Simulation summary

AuCd2Ga in R3m, No. 160
functional: r2SCAN
mass density: 9.391 g/cm3
mean nearest-neighbour (NN) spacing: 2.711 angstrom
a: 4.608 angstrom
lattice parameter c: 14.18 angstrom
first-shell ⟨d⟩ at the Cd site: 3.017 angstrom

AlGdTe2 in P1, No. 1
functional: PBEsol
Γ-point frequency of the computational cell's topmost phonon branch: 296.0 cm^-1
largest single-site spin moment (m_max): 6.966 Bohr magnetons

Co2NiW in P4/mmm, No. 123
functional: PBEsol
average v_F: 2.374 10⁵ m/s
Hill shear modulus: 149.9 GPa
Young's modulus (Voigt–Reuss–Hill average): 385.0 GPa
elastic stiffness coefficient c11: 445.2 GPa
elastic stiffness coefficient c12: 208.6 GPa
elastic stiffness coefficient c13: 231.7 GPa

zinc-blende CdS in F-43m, -1.5% uniaxial strain along [111]
functional: AM05
theoretical lowest direct bandgap: 1.020 eV
measured: unstrained CdS (sphalerite, F-43m): band gap = 2.42 eV (298 K)